Computed values

orthorhombic LaTe₂S [Cmcm]
functional: r²SCAN+D3(BJ)
D(E) averaged from about 0.2 eV below to about 0.2 eV above EF: 0.157 states/eV per atom

monoclinic K₂HgTe₂ [C2/m], (110) surface, 14.6 Å film
functional: PET-OMat-S (machine-learned potential)
surface formation energy: 0.17 J/m^2

trigonal Co₃Pt₂NiSi₃ [P3m1]
functional: HSE06
calculated band gap: 0.00 eV

triclinic Au₄InSi [P1̄], (100) surface, 4.5 Å film
functional: PBEsol
surface formation energy: 0.79 J/m^2